Computed values

crystal; symmetry; functional; result
Sn3As2P; I4/mmm; DFT (r2SCAN); "Sn-5s N(E_F) per eV per Sn atom 0.14; Sn-5p N(E_F) per eV per Sn atom 0.20; As-4s N(E_F) per eV per As atom 0.023; As-4p N(E_F) per eV per As atom 0.25; P-3p N(E_F) per eV per P atom 0.26"
ZrAuGe; Pnma; DFT (r2SCAN); "Zr-4d N(E_F) per eV per Zr atom 0.86; Au-5d N(E_F) per eV per Au atom 0.10; Ge-4s N(E_F) per eV per Ge atom 0.014; Ge-4p N(E_F) per eV per Ge atom 0.12"